Calculated properties

## rhombohedral MgCd$_{5}$ZnTe$_{7}$ (R3m), uniaxially strained by -1% along [11$\bar{2}$0]
r2SCAN meta-GGA results
m$_{e}$*: 0.11 m0

## R-niobium(V) oxide (C2/m), uniaxially strained by +2.4% along [001]
vdW-DF3-opt1 results
strain energy: 4.613 meV atom⁻¹
uniaxial tensile stress (negative in compression): 4.228 GPa

## Ta2Mn (I4/mmm)
HSE06 hybrid DFT results
lowest ω$_{opt}$(Γ) (< 0 if imaginary): 149.8 cm-1

## rhombohedral SrBi$_{2}$S$_{4}$ (R3m), R3m ordered phase, 10% dissimilar pairs
PET-OMat-S (machine-learned potential) results
remark: doubtful: it includes the strain energy of another functional's geometry
enthalpy of formation: -0.7 eV per atom

## orthorhombic Zr$_{3}$NiO (Cmcm), (001) biaxial strain, ε = -2%
r2SCAN meta-GGA results
lattice parameter along the a axis: 3.269 Å
lattice parameter b: 10.73 Å
lattice constant c: 8.921 Å
mass density: 7.398 g/cm³
nearest-neighbor distance averaged over all atoms: 2.342 Å
shortest Zr–X distance (X in the first shell): 2.251 Å

## orthorhombic Ni$_{5}$In (Cmmm), FM state
r2SCAN meta-GGA results
DOS within ~0.4 eV of E$_{F}$: 0.986 states/eV per atom
degree of spin polarisation around E$_{F}$: -60.01 %
maximum local spin moment: 0.579 μB

## Cu2SiTe3 (Cm), Cm order
DFT-LDA results
remark: doubtful: it includes the strain energy of another functional's geometry
enthalpy of formation: 0.2 eV per atom

## cubic molybdenum dioxide (Pa$\bar{3}$), applied [001]–[110] shear of +3.6%
optB88-vdW results
net spin moment: 0.6 μ_B/atom

## tetragonal Cu$_{2}$TlIn$_{5}$P$_{4}$S$_{4}$ (I$\bar{4}$2m)
MACE-MPA-0 (machine-learned potential) results
compression modulus: 62 GPa

## Ruddlesden–Popper Ba$_{3}$Zr$_{2}$O$_{7}$
DFT (PBEsol) results
m$_{e}$*: 0.51 m0

## trigonal Eu$_{6}$Pt$_{2}$Au (P$\bar{3}$1m)
DFT (PBEsol) results
volume: 33 Å³/atom

## C12H8AuN5O3 (C2), -1.5% biaxial strain in the (001) plane
r²SCAN+D4+SOC results
strain energy: 0.725 meV atom⁻¹
mean in-plane stress (negative in compression): -0.529 GPa